Computed values

| formula | space group | case | theory | remark | result |
|---|---|---|---|---|---|
| minrecordite (C₂CaO₆Zn) | - | holes in the valence band | r²SCAN + spin-orbit coupling | - | highest power factor over relaxation time (300 K) 24 ×10¹⁰ W/(m K² s); highest power factor over relaxation time (600 K) 38 ×10¹⁰ W/(m K² s); highest power factor over relaxation time (900 K) 44 ×10¹⁰ W/(m K² s) |
| OS₂Y₂ | P2₁/c | holes in the valence band | HSE06 + spin-orbit coupling | - | highest power factor over relaxation time (300 K) 7.0 ×10¹⁰ W/(m K² s); highest power factor over relaxation time (600 K) 18 ×10¹⁰ W/(m K² s); highest power factor over relaxation time (900 K) 29 ×10¹⁰ W/(m K² s) |
| double perovskite Ca₂InNbO₆ | - | holes in the valence band | r²SCAN + spin-orbit coupling | - | highest power factor over relaxation time (300 K) 18 ×10¹⁰ W/(m K² s); highest power factor over relaxation time (600 K) 20 ×10¹⁰ W/(m K² s); highest power factor over relaxation time (900 K) 20 ×10¹⁰ W/(m K² s) |
| tetragonal AlH₄Na | - | holes in the valence band | r²SCAN + spin-orbit coupling | - | highest power factor over relaxation time (300 K) 27 ×10¹⁰ W/(m K² s); highest power factor over relaxation time (600 K) 46 ×10¹⁰ W/(m K² s); highest power factor over relaxation time (900 K) 56 ×10¹⁰ W/(m K² s) |
| AuP | Imma | holes in the valence band | HSE06 + spin-orbit coupling | - | highest power factor over relaxation time (300 K) 41 ×10¹⁰ W/(m K² s); highest power factor over relaxation time (600 K) 81 ×10¹⁰ W/(m K² s); highest power factor over relaxation time (900 K) 110 ×10¹⁰ W/(m K² s) |
| Be₂GeP₄Sn | I4̄ | negative charge carriers (e⁻) | r²SCAN + spin-orbit coupling | - | highest power factor over relaxation time (300 K) 7.9 ×10¹⁰ W/(m K² s); highest power factor over relaxation time (600 K) 32 ×10¹⁰ W/(m K² s); highest power factor over relaxation time (900 K) 68 ×10¹⁰ W/(m K² s) |
| BaCl₂·2H₂O | P2₁/c | holes in the valence band | HSE06 + spin-orbit coupling | The holes are so heavy that they may hop rather than move in bands, which the calculation assumes | highest power factor over relaxation time (300 K) 4.7 ×10¹⁰ W/(m K² s); highest power factor over relaxation time (600 K) 6.4 ×10¹⁰ W/(m K² s); highest power factor over relaxation time (900 K) 6.8 ×10¹⁰ W/(m K² s) |
| C₁₂H₁₂Br₂CdN₂O₂ | P1̄ | negative charge carriers (e⁻) | r²SCAN + spin-orbit coupling | - | highest power factor over relaxation time (300 K) 5.7 ×10¹⁰ W/(m K² s); highest power factor over relaxation time (600 K) 8.5 ×10¹⁰ W/(m K² s); highest power factor over relaxation time (900 K) 9.4 ×10¹⁰ W/(m K² s) |
| Al₄AsSb₃ | P4̄3m | negative charge carriers (e⁻) | HSE06 + spin-orbit coupling | - | highest power factor over relaxation time (with a coefficient of at least 100 microvolt per K, 300 K) 1.9 ×10¹⁰ W/(m K² s); highest power factor over relaxation time (with a coefficient of at least 100 microvolt per K, 600 K) 25 ×10¹⁰ W/(m K² s) |
| CdPSbSn | I2₁2₁2₁ | holes in the valence band | r²SCAN + spin-orbit coupling | The undoped crystal's own electrons and holes change the coefficient by 10 μV/K or more up to 10¹⁸ per cm³ at 300 K, up to 10¹⁹ at 600 K and up to 10²⁰ at 900 K, and the second set's often at heavier doping and lower temperature too. Those values, of which some even have their sign reversed, hang on the gap, and on giving electrons and holes the same relaxation time. r2SCAN usually makes a gap too narrow. HSE06 gives these bands a gap of 0.28 eV | highest power factor over relaxation time (300 K) 5.3 ×10¹⁰ W/(m K² s); highest power factor over relaxation time (600 K) 21 ×10¹⁰ W/(m K² s); highest power factor over relaxation time (900 K) 42 ×10¹⁰ W/(m K² s) |
| GeLi₂O₃ | Cmc2₁ | holes in the valence band | r²SCAN + spin-orbit coupling | - | highest power factor over relaxation time (300 K) 24 ×10¹⁰ W/(m K² s); highest power factor over relaxation time (600 K) 32 ×10¹⁰ W/(m K² s); highest power factor over relaxation time (900 K) 30 ×10¹⁰ W/(m K² s) |
| beta-BiF₃ | - | holes in the valence band | r²SCAN + spin-orbit coupling | - | highest power factor over relaxation time (300 K) 17 ×10¹⁰ W/(m K² s); highest power factor over relaxation time (600 K) 35 ×10¹⁰ W/(m K² s); highest power factor over relaxation time (900 K) 47 ×10¹⁰ W/(m K² s) |